With B3LYP-D4/C-PCM with 12 explicit outer waters, we obtain for the aqueous [Ta(OH)<sub>4</sub>(H<sub>2</sub>O)<sub>2</sub>]⁺ ion (octahedral, singlet) a ⟨r(Ta–O<sub>OH</sub>)⟩ of 1.928 Å, an average tantalum–water bond length of 2.216 Å, a mean H-bond count with outer waters (solute as donor) of 7 and an average number of H-bonds accepted from outer-shell waters of 2.7.